ScNi2Ga on 6H-SiC(000-1)
functional: r2SCAN with HSE06 band edges
remark: this method failed its lab check
Schottky barrier to the conduction band: 0.92 eV
Schottky barrier to the valence band: 1.99 eV

film of Pt(111) on SnO2-ended cubic perovskite-structured BaSnO₃(001)
functional: r2SCAN+rVV10 with HSE06 band edges
Schottky barrier to the conduction band: 0.64 eV

Fd-3m PrMg2(100) on I-4 InPS4(100)
functional: r2SCAN+rVV10 with HSE06 band edges
remark: this method failed a lab check: a barrier's change between two metals on one substrate; 4f levels left out
Schottky barrier to the conduction band: 1.14 eV
Schottky barrier to the valence band: 2.32 eV

Pnma Pt3Ge2(001) on P2/c ScTaO4(11-1)
functional: r2SCAN+rVV10 with HSE06 band edges
remark: this method failed a lab check: a barrier's change between two metals on one substrate
Schottky barrier to the conduction band: 1.78 eV
Schottky barrier to the valence band: 4.02 eV

CuS₂ in contact with GaN(10-10)
functional: r2SCAN with HSE06 band edges
remark: this method failed its lab check
Schottky barrier to the conduction band: 1.13 eV
Schottky barrier to the valence band: 2.02 eV

Ni₃Si in contact with Si(001), with interfacial Cl
functional: r2SCAN with HSE06 band edges
remark: this method failed its lab check
Schottky barrier to the conduction band: 0.75 eV
Schottky barrier to the valence band: 0.37 eV

AuAl₂ in contact with Ge(110)
functional: r2SCAN with HSE06 band edges
remark: this method failed its lab check
Schottky barrier to the conduction band: 0.67 eV
Schottky barrier to the valence band: -0.02 eV

LaPb₃ in contact with Si(001)
functional: r2SCAN with HSE06 band edges
remark: this method failed its lab check
Schottky barrier to the conduction band: 0.26 eV
Schottky barrier to the valence band: 0.86 eV